Formula; Space group; System; Functional; Result
cubic SrGeS3; Pm-3m, cubic; -; TM; density of states N(E) averaged over approximately EF ± 0.2 eV 0.454 states/eV per atom
hexagonal Na2SeS; P6_3mc, hexagonal; biaxially strained by -0.8% in the (10-10) plane; LDA; "strain energy 0.675 meV/atom; mean in-plane stress σ∥ (positive = tensile) -0.440 GPa"
tetragonal Mn4NiAl5; P4/mmm, tetragonal; -; PBEsol; formation energy from the elements -0.33 eV atom⁻¹
Sc5SbTe4; Immm; on the lattice of Sc5AsTe4; r2SCAN; density of states N(E) averaged over approximately EF ± 0.2 eV 0.625 states/eV per atom